First-principles data

Hg2TiTe4 (I-4) was studied in HSE06 with spin-orbit coupling, where its E_g,dir − E_g (HSE06+SOC) equals 0.60 eV and its E_g(HSE06) − E_g(HSE06+SOC) equals 0.09 eV.
HfTiSe2S4 (Pm) was studied in HSE06 with spin-orbit coupling, where its E_g,dir − E_g (HSE06+SOC) equals 0.27 eV and its E_g(HSE06) − E_g(HSE06+SOC) equals 0.03 eV.
CaPbTi2O6 (R3) was studied in HSE06 with spin-orbit coupling, where its E_g,dir − E_g (HSE06+SOC) equals 0.14 eV and its E_g(HSE06) − E_g(HSE06+SOC) equals 0.04 eV.
Within HSE06 with spin-orbit coupling, HfS3 (P21/m) is found to have an E_g,dir − E_g (HSE06+SOC) of 0.04 eV and an E_g(HSE06) − E_g(HSE06+SOC) of 0.02 eV.
rock-salt SrPo was studied in HSE06 with spin-orbit coupling, where its E_g,dir − E_g (HSE06+SOC) equals 0.21 eV and its E_g(HSE06) − E_g(HSE06+SOC) equals 0.84 eV.
Within HSE06 with spin-orbit coupling, CdSb2Te4 (R-3m) is found to have an E_g,dir − E_g (HSE06+SOC) of 0.00 eV and an E_g(HSE06) − E_g(HSE06+SOC) of 0.15 eV.
alpha-GeSe was studied in HSE06 with spin-orbit coupling, where its E_g,dir − E_g (HSE06+SOC) equals 0.35 eV and its E_g(HSE06) − E_g(HSE06+SOC) equals 0.03 eV.
Within HSE06 with spin-orbit coupling, MgSbAs (I212121) is found to have an E_g,dir − E_g (HSE06+SOC) of 0.00 eV and an E_g(HSE06) − E_g(HSE06+SOC) of 0.09 eV.
LiMoS2 (P-1) was studied in HSE06 with spin-orbit coupling, where its E_g,dir − E_g (HSE06+SOC) equals 0.02 eV and its E_g(HSE06) − E_g(HSE06+SOC) equals 0.03 eV.
Within HSE06 with spin-orbit coupling, Rb2Br3ClF2 (I4mm) is found to have an E_g,dir − E_g (HSE06+SOC) of 0.00 eV and an E_g(HSE06) − E_g(HSE06+SOC) of 0.05 eV.
KZnAs (P63/mmc) was studied in HSE06 with spin-orbit coupling, where its E_g,dir − E_g (HSE06+SOC) equals 0.00 eV and its E_g(HSE06) − E_g(HSE06+SOC) equals 0.10 eV.
RbAuP (Cmce) was studied in HSE06 with spin-orbit coupling, where its E_g,dir − E_g (HSE06+SOC) equals 0.59 eV and its E_g(HSE06) − E_g(HSE06+SOC) equals 0.04 eV.
SbOI (Cmce) was studied in HSE06 with spin-orbit coupling, where its E_g,dir − E_g (HSE06+SOC) equals 0.12 eV and its E_g(HSE06) − E_g(HSE06+SOC) equals 0.15 eV.
ScOI (R-3m) was studied in HSE06 with spin-orbit coupling, where its E_g,dir − E_g (HSE06+SOC) equals 0.61 eV and its E_g(HSE06) − E_g(HSE06+SOC) equals 0.40 eV.
NiSiSe (Pca21) was studied in HSE06 with spin-orbit coupling, where its E_g,dir − E_g (HSE06+SOC) equals 0.44 eV and its E_g(HSE06) − E_g(HSE06+SOC) equals 0.02 eV.